DFT results

Q: What does GGA-PBEsol give for ordered AlP$_{0.5}$Sb$_{0.5}$ (R3m)?
A: The length of lattice vector a is 4.101 Å, the c lattice constant is 20.22 Å, the mass density is 3.496 g/cm³, the mean distance to the closest neighbouring atom is 2.448 Å and the minimum distance between any two atoms is 2.372 Å.

Q: What does GGA-PBEsol give for Li$_3$GdAg$_4$ (Im$\bar{3}$m)?
A: The net magnetization is 0.91 μB per atom.

Task: estimate the HSE result for the (1 1 0) surface plane of zinc-blende ZnSe (F$\bar{4}$3m) (8.1 Å film).
Answer: theoretical band-gap energy 2.87 eV
In the lab, ZnSe (F-43m) shows a band gap of 2.7 eV (p-type).

Q: What does GGA-PBE give for the (0 0 1) surface plane of TiGeSi (C2/c) (4.4 Å film)?
A: The work function Φ is 3.86 eV.

Task: estimate the r²SCAN result for Si substituting for As (site 1 of 2) in Ga5PAs4 (Cm) (1 in 12) (remark: doubtful).
Answer: energy of substitution 1.58 eV

Task: estimate the DFT-LDA result for Mo substituting for W in TaWN2 (P3m1) (25% Mo).
Answer: near-Fermi-level density of states (DOS, window half-width ≈ 0.4 eV) 0.603 states/eV per atom

Task: estimate the GGA-PBEsol result for Sb substituting for Ge in GeSi9 (R3m) (1 in 4) (remark: doubtful).
Answer: c lattice constant 47.26 Å

Q: What does PBE0@PBE give for the (0 1 0) surface plane of In$_2$AlGaP$_4$ (Cm) (10.1 Å film)?
A: The ionization energy is 6.13 eV.

Task: estimate the PBE+D3(BJ) result for a 2D sheet of ordered WS$_{1.5}$Te$_{0.5}$ (Pmc2$_1$) (2 layers) (remark: doubtful).
Answer: CBM depth below vacuum 3.22 eV

Task: estimate the GGA-PBEsol result for AgCuIn$_6$ (C2/m).
Answer: length of lattice vector a 12.85 Å, lattice parameter b 4.266 Å, c lattice constant 9.196 Å, mass density 7.751 g/cm³, mean distance to the closest neighbouring atom 2.721 Å and angle between the a and c axes of the conventional cell 133.0 deg

Q: What does PET-OMat-S (machine-learned potential) give for the (0 1 0) surface plane of CoAuSi$_2$ (Pmc2$_1$) (12.0 Å film)?
A: The surface energy is 1.18 J/m2.

Task: estimate the PBE+D3(BJ) result for a 2D sheet of antimony trisulfide (Pnma) (2 layers).
Answer: theoretical direct band gap 1.337 eV
When bulk Sb2S3 (Pnma) is measured, the smallest direct gap is 1.72 eV (single crystal, direct, optical absorption).

Task: estimate the optB88-vdW result for the (0 1 0) surface plane of HfTiVN$_3$ (Imm2) (4.4 Å film).
Answer: near-Fermi-level density of states (DOS, window half-width ≈ 0.2 eV) 0.458 states/eV per atom and spin polarization near the Fermi level -10.59 %

Task: estimate the GGA-PBE result for Ge substituting for Al in TaRu2Al (P4/mmm) (25% Ge) (remark: doubtful).
Answer: near-Fermi-level density of states (DOS, window half-width ≈ 0.4 eV) 0.432 states/eV per atom

Task: estimate the GGA-PBE result for YInN$_2$ (P4/mmm).
Answer: cell volume per atom 14.0 Å³/atom

Q: What does PW91 give for the (1 0 0) surface plane of TiVO$_4$ (P$\bar{4}$2$_1$m) (4.6 Å film)?
A: The work function Φ is 5.10 eV.